First-principles data

- Na3W5 (space group R32, No. 155): DFT (r2SCAN) average DOS within approximately ±0.4 eV of the Fermi level 0.841 states/eV per atom
- TiCuAl4 (space group Cmmm, No. 65), neutral Ti on the Al site (site 5 of 5), cell size N_atoms = 24: DFT (r2SCAN) average DOS within approximately ±0.4 eV of the Fermi level 0.462 states/eV per atom
- NbTi3O8 (space group Cmmm, No. 65), neutral O monovacancy (site 2 of 3), cell size N_atoms = 24: DFT (LDA) average DOS within approximately ±0.4 eV of the Fermi level 0.506 states/eV per atom
- HfWO4 (space group P4/mmm, No. 123), neutral Hf on the W site, cell size N_atoms = 24: DFT-PBEsol average DOS within approximately ±0.4 eV of the Fermi level 0.497 states/eV per atom
- Ba5Si3 (space group P4/ncc, No. 130), neutral Si monovacancy (next to 9 Ba), cell size N_atoms = 32: DFT-PBEsol average DOS within approximately ±0.4 eV of the Fermi level 0.728 states/eV per atom
- AgIr (space group P4/mmm, No. 123): DFT-PBEsol average DOS within approximately ±0.4 eV of the Fermi level 1.297 states/eV per atom, spin polarization ratio near the Fermi energy -9.90 %, highest spin magnetic moment among all atomic sites 0.521 μB
- antifluorite Rh2As, P substitutional on As, 1 out of 8: DFT-PBEsol average DOS within approximately ±0.4 eV of the Fermi level 0.386 states/eV per atom
- NbSnS2 (space group P63/mmc, No. 194), neutral Nb monovacancy, cell size N_atoms = 32: DFT-PBEsol average DOS within approximately ±0.4 eV of the Fermi level 0.459 states/eV per atom
- Sr2CuO3 (space group Immm, No. 71): DFT-PBEsol average DOS within approximately ±0.4 eV of the Fermi level 0.122 states/eV per atom
- CaAl2Ge2 (space group P-3m1, No. 164): DFT-PBE average DOS within approximately ±0.4 eV of the Fermi level 0.123 states/eV per atom
- MnFePd3Ni3 (space group Pmmm, No. 47), Li substitutional on Pd (next to 4 Mn, 4 Ni and 4 Pd), 16.7% Li-doped: DFT (LDA) average DOS within approximately ±0.4 eV of the Fermi level 0.808 states/eV per atom, spin polarization ratio near the Fermi energy -23.10 %, total spin moment m_s of the cell 18.08 μB, highest spin magnetic moment among all atomic sites 3.637 μB
- Ta3Nb3PN5 (space group C2, No. 5): revTPSS average DOS within approximately ±0.4 eV of the Fermi level 0.092 states/eV per atom